At the mBEEF level, an In dopant on a Zn site (In_{Zn}) in Nb2 O8 Ti1 Zn1 (P2) (site fraction 1/4) (remark: doubtful: it includes the strain energy of another functional's geometry) shows a substitution energy E_sub of 0.6 eV. At the HISS level, the (010) surface of RhCu5Al6 (Cmmm) (12.6 Å film) shows a calculated band gap of 0.0 eV. According to DFT (PBEsol), the (001) facet of Cu1 Ni2 (C2/c) (slab thickness = 10.1 Å) has a surface energy σ of 2.0 J/m2. At the LAK level, a W dopant on a Ta site (W_{Ta}) in Bi1 K3 O9 Ta2 (P-3m1) (site fraction 1/4) shows a total spin moment ms of the cell of 1 μB and a largest local magnetic moment (spin contribution) of 0.183 μB. According to SevenNet-l3i5 (machine-learned potential), the (100) facet of Ba1 Bi1 F1 S2 (P4/nmm) (slab thickness = 4.2 Å) has a surface energy σ of 0.2 J/m2. At the r2SCAN50 level, a neutral Mn-on-Ca antisite in Ca2MnWN4 (Pmn21) (32-atom cell) shows a calculated largest spacing between adjacent energy levels near the Fermi level of 5.572 eV, a calculated gap between the highest occupied and lowest unoccupied levels of 5.572 eV, a total spin moment ms of the cell of 5 μB and a largest local magnetic moment (spin contribution) of 4.398 μB. At the HSE06 hybrid DFT level, a Ni dopant on a Cu site (Ni_{Cu}) in Cu1 Pt6 W1 (P4/mmm) (site fraction 1/4) shows a mean density of states in a window of roughly ±0.4 eV centred on EF of 0.463 states/eV per atom, a spin polarisation near the Fermi level of -4.94 %, a total spin moment ms of the cell of 1.225 μB and a largest local magnetic moment (spin contribution) of 1.003 μB. According to DFT (PBEsol), Al1 Ca1 Ga1 Ni2 (F222) has a mean density of states in a window of roughly ±0.4 eV centred on EF of 0.576 states/eV per atom and an E_mix (ref. CaNi2Ga2 and CaNi2Al2, both I4/mmm) of 0.438 meV/atom.